Task: estimate the r²SCAN+rVV10 result for amorphous Ti38Ba31Nb31 oxide (remark: a learned potential made the glass; this method failed its lab check; its conductivities tend to be low).
Answer: Allen–Feldman thermal conductivity κ_AF at room temperature 0.602 W/m-K and thermal diffusivity coefficient at room temperature 0.290 mm²/s